Si-Si + S complex at a regular bond near the SiO₂/Si(001) interface, 0.2 Å into the amorphous SiO2 from interface 2
functional: HSE06 hybrid DFT
remark: one site in one model; includes a wider rearrangement of the stack; not checked against measurements
passivation reaction energy (negative if exothermic) exchanging atoms with orthorhombic S8 (Fermi level at mid-gap of Si): 0.52 eV
reaction energy of passivation by H₂S with H₂ released (negative if exothermic), EF at mid-gap of Si: 0.95 eV

Si dangling bond backed by N_2O, with added S, in the interface region of Si₄O₅N₂ on a Si(001) substrate, 4.1 Å into the amorphous Si4O5N2 from interface 1
functional: HISS
remark: one site in one model; the site was built around H, so may be tight; a lower structure may be missing; the passivant also bonds to other atoms; not checked against measurements
passivation reaction energy (negative if exothermic) exchanging atoms with orthorhombic S8 (Fermi level at mid-gap of Si): 0.39 eV
reaction energy of passivation by H₂S with H₂ released (negative if exothermic), EF at mid-gap of Si: 0.88 eV